Calculated properties

| Crystal | Space group | Functional | Reflectance at 450 nm [%] | Reflectance at 550 nm [%] | Reflectance at 633 nm [%] | Reflectance at 650 nm [%] |
|---|---|---|---|---|---|---|
| orthorhombic PtCu5Al2 | Pbam | r²SCAN | 48 | 55 | 65 | 68 |